Simulation summary

Q: What does r²SCAN+rVV10 give for I-42d ZnSnP2(101) on Pnnm RuAs2(001)?
A: The work of separation is 1.55 J/m², the shortest distance across is 2.35 Å and the interface dipole is -0.25 eV.

Q: What does r²SCAN+rVV10 give for a film of NbO$_2$(100) (I4$_1$/a) on PbZrO$_3$(011) (Pbam)?
A: The work of separation is 1.41 J/m², the shortest distance across is 1.95 Å and the interface dipole is 0.13 eV.